Simulation summary

Crystal  Symmetry  Theory  Volume [Å³ per atom]
γ-AlTi  P4/mmm  MEAM (force field)  16.5